Simulation summary

Calculations on BiAu4Ba4Sb3 [P-43m, #215] with SevenNet-0 (machine-learned potential) yield a lowest optical phonon at the zone centre (negative if imaginary) of -35.11 cm⁻¹.

Calculations on SrCu2Se2 [I4/mmm] with optPBE-vdW yield a mean electron mass of 0.11 electron masses.